First-principles data

- Np(OH)2Cl (space group P21/m): DFT-HSE06 calculated Eg 3.65 eV